First-principles data

Crystal	Case	Method	Remark	Result
a-HfO₂ with a surface OH coverage of 6.7 per nm²	reaction InMe3 → InMe2* + Me* (InMe3 = trimethylindium), 1.19 nm² cell, gas at 10 Pa	transition-state theory on ωB97M-V//r2SCAN+rVV10	r2SCAN+rVV10 missed its lab check on sticking probabilities; one patch of a glass that a learned potential made; the saddle may be that of another motion; with estimated vibrations	lg(k/s⁻¹) for the reaction starting from the adsorbed state, 250 °C 9.3
gas-phase ion-pair formation e⁻ + ZnCl2(NCMe) → ZnCl2⁻ + MeCN⁺ + e⁻	NCMe: acetonitrile	PBE0-D3(BJ)//ωB97X-D3(BJ)	not checked against measurements	thermodynamic energy threshold E_thr at 0 K 11.27 eV
gas-phase proton-transfer reaction AlCl₃ + HCOOH → Al(HCOO)Cl₂ + HCl	-	CCSD(T)//ωB97X-D3(BJ)	-	enthalpy of reaction at 298 K -57.6 kJ/mol
amorphous Ga-Zn oxide (Ga:Zn = 1:5)	Zn atom (neighbours O at 1.95, 1.95 and 1.98 Å; nearest metal Zn at 2.65 Å; 1.37 Å from the defect) with the most spin in its sphere at an O vacancy (charge +1; the missing O was bonded to 1 Ga and 3 Zn; nearest metals Zn at 1.4 Å, Zn at 2.1 Å, Zn at 2.2 Å, Ga at 2.3 Å and Zn at 3.4 Å)	HSE06 on r2SCAN geometries	a learned potential made the glass; this form is never the stable one in HSE06	Ns↑ − Ns↓ in the atom's PAW sphere 0.073 electrons; l = 1 projected spin population in the atom's PAW augmentation sphere 0.071 electrons; d component of the site-projected spin magnetisation (PAW sphere) 0.004 electrons
non-crystalline InGaZnO₄ formed by cooling at 270 kelvin per picosecond	O atom (of a hydroxyl; neighbours Zn at 2.04 Å (which has 6 O), Zn at 2.06 Å (4 O), In at 2.24 Å (6 O); H at 0.975 Å; 0.98 Å from the defect) at interstitial H (charge +1; as a hydroxyl; nearest metals Zn at 2.4 Å, Zn at 2.5 Å, Ga at 2.6 Å, In at 2.8 Å and Zn at 2.8 Å)	r2SCAN	not checked against measurements; a learned potential made the glass; includes a lasting rearrangement of the glass; without the cell's charged background, about 0.2 eV higher per unit of positive charge; with the core hole its sign may differ	O 1s BE shift (initial state only) vs. mean O BE of the defect-free film 1.06 eV; initial-state O 1s core-level shift (CLS) from the same atom's binding energy in the pristine structure 0.95 eV
wurtzite MgO with 3 Be for Mg in 16 formula units	one quasi-random cell, stress-free, space group P1	r2SCAN+rVV10	not checked against measurements; the wurtzite cell's phonons weren't tested	mean magnesium–ligand distance 2.013 Å; CN_eff(Mg) 4.7; mean beryllium–ligand distance 1.647 Å; CN_eff(Be) 3.3
the gas-phase dissociation BMe2(NEtMe)⁺ → BMe2 + NEtMe⁺ (rearranged)	-	ωB97M-V//ωB97X-D3(BJ)	not checked against measurements	E_diss at 0 K 2.19 eV
dried amorphous SiO2, with strained, exposed Si and 1.4 free OH per nm²	surface Si atom (bonded to 4 O, and to O of the adsorbate; 1.5 Å below the adsorbate-free surface's top heavy atom) beside intact adsorbed HCOOH, coverage 0.69 per nm²	PBEsol ΔSCF on r2SCAN+rVV10 geometries	its lab check passed, but had no case like this; one small patch, and a learned potential made the glass; the surface is metastable, as it has a lower form; at best metastable, as a reacted form is lower	EB(Si 2p3/2) (adsorbate-free surface E_vac = 0, calibrated to one experimental line) 109.38 eV; Si 2p3/2 core-level shift with respect to the substrate line 0.81 eV